Crystal	Space group	Case	Theory	Remark	Result
Cu (111), bare	-	reaction Ru(EtCp)2 → C14H17Ru* + H* (by C-H scission; Ru(EtCp)2 = bis(ethylcyclopentadienyl)ruthenium) at a full inhibitor layer of butylamine (bound by BuNH2 → C4H10N* + ½ H2; 6.1 per nm²), less one molecule per cell,, A = 1.48 nm² per cell	optB88-vdW//r2SCAN+rVV10	not checked against measurements	reaction energy from the separated reactants to the adsorbed products 1.13 eV
low-k organosilicate glass (SiCOH) with a 2:3 CH3:Si ratio (Si27C18O45H54 supercell)	-	one Xe atom, at the bottleneck in one periodic cell, closest contact 2.91 Å between Xe of the gas and H of the glass, opening centred 2.39 Å from the nearest atom of the undisturbed structure	r2SCAN+rVV10	not checked against measurements; the glass is a bond-switching model	energy barrier for permeation from the gas phase to the highest saddle point on the most favourable path through the glass 0.41 eV; diffusion barrier (highest point on the lowest-barrier path through the glass, relative to the lowest-energy site) 0.64 eV; zero-point contribution to the permeation barrier 0.01 eV
In-Ga-O in the amorphous phase (In:Ga at. ratio 1:5)	-	O atom (bonded to 3 Ga; 2.71 Å from the defect) at interstitial H (charge -1; as H on metal; nearest metals Ga at 1.6 Å, Ga at 2.6 Å, Ga at 3.1 Å, Ga at 3.2 Å and Ga at 3.3 Å)	LAK on r2SCAN geometries	such values missed their lab check; a learned potential made the glass; usually not the lowest form at this charge	¹⁷O quadrupole coupling constant (C_Q) 3.83 MHz
C1 (CaF2-type) CoSi2 with Sn substituted on Si sites at the Σ11 (113)[1-10] symmetric tilt grain boundary	-	substitutional at a Si site 2.3 Å from the GB plane, one solute per 0.94 nm²	r2SCAN	not checked against measurements	segregation energy relative to a substitutional site in bulk CoSi2 (negative = favorable segregation) -0.47 eV
Mo	Im-3m	Ar_i diffusion	r2SCAN+rVV10 on rescaled r2SCAN geometries	not checked against measurements	classical energy barrier to three-dimensional migration (no ZPE) 0.19 eV; migration energy E_m for three-dimensional diffusion including r2SCAN ZPE 0.17 eV
amorphous indium zinc oxide (In:Zn = 5:1 in atomic ratio) with interstitial oxygen	-	site that forms a peroxide in charge state 0, with O–In bond lengths of 2.13 and 2.21 Å for one O and 2.14, 2.33 and 2.63 Å for the other	HSE06 (relaxed in HSE06)	a learned potential made the glass; not checked against measurements, and a related check on crystals missed; one site in one model	acceptor level (1-/0) below E_c -0.12 eV; double acceptor level (2-/1-) below E_c 0.92 eV; transition level (2-/0) above E_v 1.44 eV; acceptor level (1-/0) above E_v 1.95 eV; double acceptor level (2-/1-) above E_v 0.92 eV
surface decomposition of MoF6* to MoF5* + F* on the Si termination of Mo3Si(110)	-	-	harmonic transition-state theory on RPBE//rev-vdW-DF2	the barrier may be too low, as DFT didn't follow the whole path	log10(k_f/s⁻¹) at 200 °C 0.3; log10(k_f/s⁻¹) at 300 °C 2.2; log10(k_f/s⁻¹) at 400 °C 3.6; common logarithm of the rate constant of the back reaction in s⁻¹ per site, at 300 °C and unit coverages -3.0; log10 of the reaction probability per gas-surface collision at 300 °C -2.5
wurtzite ZnO with Mg on 33.3% of the cation sites	-	(0001) film at 0% biaxial strain, one quasi-random Zn32Mg16O48 cell, uniform polarization reversal through the layered hexagonal structure	r2SCAN+rVV10	this method missed its lab check; real films switch at far lower fields	intrinsic coercive field from max. dE/dP along the path, forward switching 23.6 MV/cm; theoretical intrinsic coercivity from the steepest slope of the polarization-reversal path, backward 23.7 MV/cm
gas-phase dissociation Al(iPr)3⁻ → Al(iPr)2 + iPr⁻	-	-	ωB97M-V//ωB97X-D3(BJ)	not checked against measurements	0 K dissociation energy 3.51 eV
amorphous SiO2 slab terminated with OH at an areal density of 4.1 nm⁻²	-	etch step (*O)2SiF2 + CH3F(g) → (*O)SiF3 + *OCH3 (CH3F breaking the Si-O back bond; once the site has reacted with 1 HF), Si site with initial bond lengths Si-F 1.57, 1.58 Å and Si-O 1.60, 1.61 Å, breaking the 1.61 Å bond, 1.45 nm² cell	RPBE//r2SCAN+rVV10	not checked against measurements; one patch of a glass that a learned potential made; one site of one small amorphous model; the surface is metastable, as it has a lower form	adsorption energy E_ads before reaction (negative = exothermic) 0.06 eV; E(product) − E(separated reactants) -0.11 eV; ΔE_r for the best of the sites examined (separated reactants to product) -0.12 eV
N/Ru(0001) at 0.25 ML coverage	-	-	PBEsol	the added element's arrangement is assumed	Ru d-band center relative to E_F, topmost layer -1.66 eV
bixbyite In2O3	-	nitrogen dopant on an oxygen site next to a missing indium atom, ground-state structure at each charge state q	DD-r2SCAN	not checked against measurements	lowest diagonal component of the elastic dipole tensor in its principal axes, for charge state +2 and a Fermi level at the valence band edge (positive if it swells the crystal) 2.0 eV; median eigenvalue of P_ij for q = +2 and E_F = E_v (positive = lattice expansion) 5.1 eV; elastic dipole tensor, max. principal value (q = +2, E_F at VBM, > 0 for expansion) 5.6 eV